Simulation summary

Crystal; Space group; Case; Method; net spin magnetic moment per cell [μ_B]; Highest spin moment of any atom [μ_B]
MgC2; P42/mnm; Au substituting for Mg, 1 in 16; DFT (r2SCAN); 1; 0.366